Simulation summary

compound, case, theory, remark, oxygen-17 quadrupolar coupling C_Q [MHz]
InGaZnO4 with an amorphous structure, "O atom (bonded to 1 Ga and 2 Zn; to 2 Ga and 2 Zn without the defect; 2.67 Å from the defect) at an O vacancy (charge +2; the missing O was bonded to 1 In, 2 Ga and 1 Zn; nearest metals In at 2.3 Å, Zn at 2.3 Å, Ga at 2.4 Å, Ga at 2.7 Å and Ga at 2.9 Å)", HSE06 on r2SCAN geometries, such values missed their lab check; a learned potential made the glass; includes a lasting rearrangement of the glass, -3.17